| formula | symmetry | case | theory | remark | result |
|---|---|---|---|---|---|
| Ni₉Sb₂Zn | P4/mmm | - | SevenNet-0 (machine-learned potential) | - | enthalpy of formation -0.1 eV/atom |
| Al₄As₄GaInN₂ | C2/m | - | DFT (r2SCAN) | - | density of electronic states g(E) within roughly 0.4 eV on either side of the Fermi level 0.219 states/eV per atom |
| Ge₃Si₅ | Fmm2 | - | hybrid DFT (HSE06) | doubtful: it includes the strain energy of another functional's geometry | enthalpy of formation 0.0 eV/atom |
| Al₃Mo₂ | I4/mmm | (001) in-plane biaxial strain of +1.2% | PET-MAD-S 1.6 (machine-learned potential) | - | V/N 16 Å3/atom |
| YRu2Li3 | P6/mmm | - | DFT (r2SCAN) | - | total magnetic moment per atom 0.2 μB per atom |
| BaCl₂HgO₂Pb | Cm | - | DFT (LDA) | - | harmonic average of the effective mass of holes over crystal directions 2.330 m₀ |
| anti-Ruddlesden–Popper As₂Ca₄O | I4/mmm | (100) in-plane biaxial strain of -0.75% | hybrid DFT (HSE06) | - | computed Eg (direct) 2.204 eV; strain energy per atom 1.289 meV/atom; mean biaxial stress (tension positive) -1.127 GPa |
| Ag₅NbZn₄ | P4/mmm | - | DFT (r2SCAN) | - | density of electronic states g(E) within roughly 0.2 eV on either side of the Fermi level 0.391 states/eV per atom |
| Al₂CoTi₂ | R3m | - | DFT (PBEsol) | - | lattice parameter a 2.833 Å; unit-cell edge length c 32.05 Å; calculated density 4.664 g/cc; mean NN distance 2.613 Å |
| CrN₄TiV₂ | Imma | ordered Imma structure with 46% unlike-atom pairs | SOGGA | - | density of electronic states g(E) within roughly 0.4 eV on either side of the Fermi level 0.681 states/eV per atom; spin polarization around the Fermi energy 21.49 %; maximum spin magnetic moment on a single atom 2.008 Bohr magnetons |
| Al₆As₃In₂Sb₅ | P3m1 | - | M06-SX | - | computed Eg (direct) 0.471 eV |
| C18H10Cl2As2O4 | P21/c | - | HSE06+D3(BJ) | - | V/N 11 Å3/atom |
| Ba₃Pd₂Zn₂ | Immm | - | PET-OMat-S (machine-learned potential) | - | lowest Γ-point phonon frequency excluding acoustic modes (imaginary reported as negative) 42.70 cm⁻¹ |
| AlAsGa₂Se₃ | Cm | - | SCAN+rVV10 | - | computed Eg (direct) 0.712 eV |
| HgS₂TeZn₂ | Cm | - | CAM-B3LYP | - | computed Eg (direct) 4.030 eV |
| Au2Al | C2/c | - | DFT (r2SCAN) | - | average nearest-neighbor distance at the 12-coordinate Au site 2.929 Å |
| K₂NbO₄Tl | I4̄2m | - | MS-PBEl | doubtful | electron effective mass m* 2.60 m₀ |
| W2MoReSe8 | Imm2 | +2% biaxial strain in the (010) plane | vdW-DF3-opt1 | - | density of electronic states g(E) within roughly 0.4 eV on either side of the Fermi level 0.283 states/eV per atom |
| N₄Ru₂VW | P3m1 | - | PET-OMat-S (machine-learned potential) | - | lowest Γ-point phonon frequency excluding acoustic modes (imaginary reported as negative) -135.8 cm⁻¹ |
| AuW₂ | C2/m | - | hybrid DFT (HSE06) | - | density of electronic states g(E) within roughly 0.2 eV on either side of the Fermi level 0.530 states/eV per atom |
| Al₂C₂NbZr₃ | P3m1 | (0001) plane strained biaxially by +2%, remaining dimensions unchanged | hybrid DFT (HSE06) | - | density of electronic states g(E) within roughly 0.2 eV on either side of the Fermi level 0.242 states/eV per atom |
| As2TeSeBr2 | Cm | - | PET-OMat-S (machine-learned potential) | doubtful: it includes the strain energy of another functional's geometry | total energy minus that of the Pm configuration in which 46% of pairs are unlike 103.4 meV/atom |
| Al₄N₆ScY | Pm | uniaxial strain ε = +2.4% along [001] | DFT (PBEsol) | - | harmonic average of the effective mass of holes over crystal directions 0.460 m₀; strain energy per atom 7.968 meV/atom; uniaxial stress (tension positive) 10.74 GPa |
| SrNb2S6 | P-31m | - | PBEsol+DMFT | - | long-time d-shell moment in the paramagnet (maximum over sites) 0.045 Bohr magnetons; maximum short-time (τ = 0) d-shell moment 1.609 Bohr magnetons |
| Bi₂Cs₃Rb₃ | P3m1 | (0001) in-plane biaxial strain of -0.8% | PET-OMAD-S (machine-learned potential) | - | V/N 52 Å3/atom |
| HfP₂Sc | R3̄m | - | hybrid DFT (HSE06) | - | density of electronic states g(E) within roughly 0.2 eV on either side of the Fermi level 0.288 states/eV per atom; mean Fermi velocity ⟨vF⟩ 8.230 10⁵ m/s |
| IrTa₇ | Pm3̄ | - | DFT (PBEsol) | without LO-TO splitting | maximum zone-center phonon frequency (no LO-TO splitting) 243 cm⁻¹ |
| Hf3NbN4 | Fmmm | - | optPBE-vdW | - | density of electronic states g(E) within roughly 0.4 eV on either side of the Fermi level 0.309 states/eV per atom |
| Ca2V3O8 | C2/m | +1.5% biaxial strain in the (001) plane | N12 | - | total magnetic moment per atom 0.2 μB per atom |
| BiN₂SbSr₆ | Fm3̄m | - | DFT (r2SCAN) | - | V/N 28 Å3/atom |
| As₄S₃Se₂ | C2/c | uniaxial strain ε = -3.6% along [100] | MGGAC | - | electron effective mass m* 0.59 m₀ |
| GaMn₂Nb | Fm3̄m | spins antiparallel between neighbouring (110) planes | DFT (r2SCAN) | - | V/N 15 Å3/atom |